Computed values

Task: estimate the DFT (PBEsol) result for Zr3NbAl2C2 (space group P3m1).
Answer: density of states N(E) averaged over approximately EF ± 0.4 eV 0.404 states/eV per atom

Q: What does DFT (PBEsol) give for CaTi2O4 (space group Cmcm) (+1% biaxial strain in the (001) plane)?
A: The density of states N(E) averaged over approximately EF ± 0.4 eV is 0.429 states/eV per atom, the ΔE vs. the undeformed cell is 2.175 meV atom⁻¹ and the mean biaxial stress (tension positive) is 3.433 GPa.

Q: What does hybrid DFT (HSE06) give for Ni3Co6NbTi2 (space group R3m) (biaxially strained by -0.5% in the (11-20) plane) (remark: doubtful: the average over energy may be far from the value at the Fermi level itself, and can even change the other way)?
A: The density of states N(E) averaged over approximately EF ± 0.4 eV is 0.482 states/eV per atom.

Task: estimate the DFT (PBEsol) result for IrPb (space group Cmcm).
Answer: density of states N(E) averaged over approximately EF ± 0.4 eV 0.621 states/eV per atom, G_VRH 49.61 GPa, Young's modulus (Voigt–Reuss–Hill average) 133.7 GPa, νH 0.348, longitudinal sound speed in the polycrystalline material 3.643 km/s and polycrystalline transverse sound velocity 1.760 km/s

Q: What does hybrid DFT (HSE06) give for WNb2TaSe8 (space group P-6m2)?
A: The density of states N(E) averaged over approximately EF ± 0.4 eV is 0.426 states/eV per atom.

Q: What does vdW-DF-cx give for Sn3MoS4Se4 (space group Pm)?
A: The density of states N(E) averaged over approximately EF ± 0.4 eV is 0.296 states/eV per atom.

Q: What does hybrid DFT (HSE06) give for Pt3Co7Fe2 (space group Cm) ((001)-plane biaxial strain: -3%, cell clamped out of plane) (remark: doubtful: the cells may be in different spin or electronic states, so their differences needn't come from the stated change)?
A: The density of states N(E) averaged over approximately EF ± 0.4 eV is 0.356 states/eV per atom, the DOS spin polarization near EF is -41.91 % and the maximum atom-resolved spin moment is 3.314 Bohr magnetons.

Task: estimate the hybrid DFT (HSE06) result for Al2Mn3B2 (space group Cmmm) (FM state).
Answer: density of states N(E) averaged over approximately EF ± 0.4 eV 0.227 states/eV per atom, DOS spin polarization near EF -20.11 % and maximum atom-resolved spin moment 3.154 Bohr magnetons